DFT results

Q: What does PET-OMat-S (machine-learned potential) give for Fe₅V₄Ge [P4/mmm]?
A: The ΔH_f is -0.13 eV atom⁻¹.

Task: estimate the MACE-MPA-0 (machine-learned potential) result for Ce2CuRh5B2 [I4/mmm].
Answer: ΔH_f -0.66 eV atom⁻¹

Task: estimate the r2SCAN-L result for W₄TaNbCN₅ [Pm] (remark: doubtful: it includes the strain energy of another functional's geometry).
Answer: ΔH_f -0.58 eV atom⁻¹

Q: What does DFT-r2SCAN give for CuAu₅Ag₄ [P2/m]?
A: The ΔH_f is -0.06 eV atom⁻¹.

Task: estimate the DFT-HSE06 result for Ba3ScAlO6 [Cmmm].
Answer: ΔH_f -3.05 eV atom⁻¹

Q: What does AM05 give for Zn₂CuMgSe₄ [I-42m] (remark: doubtful: it includes the strain energy of another functional's geometry)?
A: The ΔH_f is -0.51 eV atom⁻¹.

Task: estimate the DFT-r2SCAN result for Ba2SrUO6 [Fm-3m].
Answer: ΔH_f -3.27 eV atom⁻¹
As measured, Ba2SrUO6 (perovskite type) has a formation enthalpy of -3257.3 kJ/mol, or -3.376 eV/atom (298.15 K, solution calorimetry).

Q: What does DFT-PBEsol give for CdTi₂I₄ [C2/m] (remark: doubtful: it includes the strain energy of another functional's geometry)?
A: The ΔH_f is -0.85 eV atom⁻¹.